First-principles data

Within DFT (PBEsol), ordered AuBr0.5Cl0.5 (I41md) is found to have an average electron effective mass of 0.17 mₑ.
Within DFT (PBE), Y2In2Ga3AlN8 (Pm) is found to have an average electron effective mass of 0.15 mₑ.
Ba2SrHf2TiO9 (Cmmm) was studied in DFT (PBE), where its average electron effective mass equals 0.82 mₑ.
Within rev-vdW-DF2, WMoTe4 (Pmma) (remark: doubtful) is found to have an average electron effective mass of 0.47 mₑ.
Within PW91, K4AgAuBi2 (C2/m) is found to have an average electron effective mass of 0.20 mₑ.
ordered Ga0.8Al0.2As (Imm2) was studied in optB88-vdW (remark: doubtful: the gap is so narrow that the bands may be inverted), where its average electron effective mass equals 0.02 mₑ.
Within SCAN, an atomically thin sheet of ordered Sn0.5Ge0.5S2 is found to have an average electron effective mass of 0.42 mₑ.
Within DFT (PBE), Na2BaMgN2O8 (P-3) is found to have an average electron effective mass of 0.70 mₑ.
Na8SnGeO6 (P1) was studied in DFT (PBEsol) (remark: doubtful), where its average electron effective mass equals 1.47 mₑ.
Within DFT-LDA, AlIn5Ga2Te3Se5 (Pm) (remark: doubtful: the gap is so narrow that the bands may be inverted) is found to have an average electron effective mass of 0.07 mₑ.
Within mBJ, KNaTaNbO6 (R3m) is found to have an average electron effective mass of 0.69 mₑ.
ordered Sn0.5Si4.5C (P3) was studied in DFT-LDA, where its average electron effective mass equals 0.29 mₑ.
Within r2SCAN meta-GGA, Na2LiN3C3O3 (Cm) is found to have an average electron effective mass of 0.65 mₑ.
ordered In0.75Ga0.25P (Cm) was studied in DFT (PBEsol), where its average electron effective mass equals 0.06 mₑ.
Within DFT (PBEsol), Cd3F2BrCl3 (Fmm2) is found to have an average electron effective mass of 0.31 mₑ.
SnGe2O6 (C2) was studied in DFT (PBE), where its average electron effective mass equals 0.41 mₑ.
Within DFT (PBEsol), Sr2BiNbO6 (I4/m) is found to have an average electron effective mass of 0.57 mₑ.
YInAl2O6 (R3) was studied in DFT (PBEsol), where its average electron effective mass equals 0.37 mₑ.
Sr2CaMgF8 (I4/mmm) was studied in r2SCAN meta-GGA, where its average electron effective mass equals 0.59 mₑ.
MgCdZnTe3 (Imm2) was studied in r2SCAN meta-GGA, where its average electron effective mass equals 0.14 mₑ.
Within PW91, CsRbSBr3I3 (R3m) (remark: doubtful) is found to have an average electron effective mass of 0.28 mₑ.
An atomically thin sheet of β-gallium(II) sulfide (3 layers) was studied in PBE+D3(BJ), where its average electron effective mass equals 0.51 mₑ.
Within PBEsol+U, Cu2InAlO4 (P-3m1) is found to have an average electron effective mass of 0.46 mₑ.
Within PBE+D3(BJ), SiGe3N4O2 (P1) is found to have an average electron effective mass of 0.37 mₑ.